## ZrMnPt₆ (P4/mmm)
r2SCAN meta-GGA results
magnetic moment per atom: 0.62 μ_B/atom

## zinc-blende CdS (F-43m)
r2SCAN+rVV10 results
magnetic moment per atom: 0.00 μ_B/atom

## RhSn (Pnma)
r2SCAN meta-GGA results
magnetic moment per atom: 0.00 μ_B/atom

## ThNi₂Ge₂ (I4/mmm)
r2SCAN meta-GGA results
magnetic moment per atom: 0.00 μ_B/atom

## crichtonite-type BaMn₃Ti₁₈O₃₈
r2SCAN+U results
remark: the magnetic order is undecided
magnetic moment per atom: 0.18 μ_B/atom

## Ba₃Pd₇C₂ (R3̄m)
r2SCAN meta-GGA results
magnetic moment per atom: 0.00 μ_B/atom

## Ti₄SiC₂ (Cmcm)
r2SCAN meta-GGA results
magnetic moment per atom: 0.00 μ_B/atom

## ScMo₂O₆ (P2₁/c)
r2SCAN meta-GGA results
magnetic moment per atom: 0.06 μ_B/atom

## CsRu₂As₂ (I4/mmm)
r2SCAN meta-GGA results
magnetic moment per atom: 0.00 μ_B/atom

## Mn2Co3Si (P63/mmc)
r2SCAN meta-GGA results
magnetic moment per atom: 2.07 μ_B/atom

## Mg2BN2Br (R-3m)
r2SCAN meta-GGA results
magnetic moment per atom: 0.00 μ_B/atom

## CuCdGaS₃ (Cm)
r2SCAN+rVV10 results
magnetic moment per atom: 0.00 μ_B/atom